Calculated properties

Calculations on As on Si's site at the Si core of the Lomer edge dislocation in SiC [F-43m] (Burgers vector 1/2⟨110⟩, line along ⟨110⟩, glide plane (001), core structure: 5/7 ring, one defect per 12.3 Å of line) with dielectric-dependent r2SCAN hybrid on r2SCAN geometries (remark: the same calculation in r2SCAN missed its lab check in Si; the crystal between the cell's cores is strongly sheared) yield a binding energy to the dislocation in charge state +1 (positive = attractive) of 0.79 eV.